Simulation summary

CHC(CF<sub>3</sub>)O adsorbate on Rh(100)
functional: rev-vdW-DF2
remark: this method missed its lab check
formation energy (against CH4(g), H2O(g), HF(g) and H2(g)): 4.21 eV

Ni(iPr-amd) adsorbed on Al-terminated NiAl(100), iPr-amd: N,N'-diisopropylacetamidinate
functional: RPBE//rev-vdW-DF2
remark: the same calculation in rev-vdW-DF2 missed its lab check
formation energy (against Ni(s), CH4(g), NH3(g) and H2(g)): 7.57 eV